{"formula": "Sr2Fe3O3Se2", "sg": "Pbam", "case": "at 300 K", "xc": "r2SCAN", "upper cut-off frequency enclosing 50% of the integrated spectral thermal conductivity κ(ω) [cm-1]": 62, "upper cut-off frequency enclosing 90% of the integrated spectral thermal conductivity κ(ω) [cm-1]": 215}
{"formula": "Ca3Se2S", "sg": "Immm", "case": "at 300 K", "xc": "r2SCAN+rVV10", "upper cut-off frequency enclosing 50% of the integrated spectral thermal conductivity κ(ω) [cm-1]": 71, "upper cut-off frequency enclosing 90% of the integrated spectral thermal conductivity κ(ω) [cm-1]": 139}
{"formula": "BaRu2O6", "sg": "P-31m", "case": "absolute temperature 300 K", "xc": "r2SCAN", "upper cut-off frequency enclosing 50% of the integrated spectral thermal conductivity κ(ω) [cm-1]": 69, "upper cut-off frequency enclosing 90% of the integrated spectral thermal conductivity κ(ω) [cm-1]": 275}
{"formula": "Sm2SiO4Se", "sg": "Pbcm", "case": "at 600 K", "xc": "r2SCAN", "upper cut-off frequency enclosing 50% of the integrated spectral thermal conductivity κ(ω) [cm-1]": 54, "upper cut-off frequency enclosing 90% of the integrated spectral thermal conductivity κ(ω) [cm-1]": 331}
{"formula": "pyrochlore yttrium pyrogermanate", "case": "absolute temperature 600 K", "xc": "r2SCAN", "upper cut-off frequency enclosing 50% of the integrated spectral thermal conductivity κ(ω) [cm-1]": 73, "upper cut-off frequency enclosing 90% of the integrated spectral thermal conductivity κ(ω) [cm-1]": 275}
{"formula": "La2NiO4", "sg": "P42/ncm", "case": "absolute temperature 300 K", "xc": "r2SCAN+U", "upper cut-off frequency enclosing 50% of the integrated spectral thermal conductivity κ(ω) [cm-1]": 58, "upper cut-off frequency enclosing 90% of the integrated spectral thermal conductivity κ(ω) [cm-1]": 315}
{"formula": "ZrSeS", "sg": "P3m1", "case": "at 300 K", "xc": "r2SCAN+rVV10", "upper cut-off frequency enclosing 50% of the integrated spectral thermal conductivity κ(ω) [cm-1]": 47, "upper cut-off frequency enclosing 90% of the integrated spectral thermal conductivity κ(ω) [cm-1]": 123}
{"formula": "La2SiO4Se", "sg": "Pbcm", "case": "at 600 K", "xc": "r2SCAN", "upper cut-off frequency enclosing 50% of the integrated spectral thermal conductivity κ(ω) [cm-1]": 58, "upper cut-off frequency enclosing 90% of the integrated spectral thermal conductivity κ(ω) [cm-1]": 438}
{"formula": "Mg2FeTeO6", "sg": "P1", "case": "absolute temperature 300 K", "xc": "r2SCAN+U", "upper cut-off frequency enclosing 50% of the integrated spectral thermal conductivity κ(ω) [cm-1]": 79, "upper cut-off frequency enclosing 90% of the integrated spectral thermal conductivity κ(ω) [cm-1]": 155}
{"formula": "MgNi2IrO6", "sg": "R3", "case": "absolute temperature 600 K", "xc": "r2SCAN+U", "upper cut-off frequency enclosing 50% of the integrated spectral thermal conductivity κ(ω) [cm-1]": 69, "upper cut-off frequency enclosing 90% of the integrated spectral thermal conductivity κ(ω) [cm-1]": 131}
{"formula": "Na2Ba2B10O17(OH)2", "sg": "C2", "case": "absolute temperature 300 K", "xc": "r2SCAN", "upper cut-off frequency enclosing 50% of the integrated spectral thermal conductivity κ(ω) [cm-1]": 65, "upper cut-off frequency enclosing 90% of the integrated spectral thermal conductivity κ(ω) [cm-1]": 314}
{"formula": "NiGaAlO4", "sg": "Imma", "case": "absolute temperature 600 K", "xc": "r2SCAN+U", "upper cut-off frequency enclosing 50% of the integrated spectral thermal conductivity κ(ω) [cm-1]": 94, "upper cut-off frequency enclosing 90% of the integrated spectral thermal conductivity κ(ω) [cm-1]": 259}